Ru4GePb (P-6) by PBE → net magnetic moment μ 0.10 μB per atom
Ga4As3P (P-43m) by PBE → cell volume per atom 23.0 Å³/atom
Ti5CN4 (C2/m, monoclinic) by PET-OMat-S (machine-learned potential) → lowest ω_opt(Γ) (< 0 if imaginary) 186.6 cm⁻¹
BaSrZr2O6 (P4/mmm) by PBEsol → total energy with respect to the Amm2 structure 0.34 meV/atom